Q: What does DFT (PBEsol) give for the band of the antisymmetric C-H stretch of CH2 bonded to two C (one mode per cell) at the reacting site before the step O-Ru(EtCp)* + N2H4 → O-Ru(NHNH2)* + EtCpH (earlier: Ru(EtCp)(dmpd) binds at O-H and loses dmpd as Hdmpd; dmpd = 2,4-dimethylpentadienyl) on (101)-oriented alpha-cristobalite SiO$_{2}$ with 4.9 Q3 Si-OH surface sites per nm² (1.6 nm² cell) (remark: not checked against measurements; another conformer than in r2SCAN+rVV10; rough, from few k-points)?
A: The infrared band strength per cell, summed over the two in-plane axes is 4.2 km/mol.